PBEsol run on Pb3ZrTi2O9 in P4mm finished: lattice parameter a = 3.951 Å, c-axis length = 12.60 Å, crystal density = 8.046 g/cm³, mean distance to the closest neighbouring atom = 2.040 Å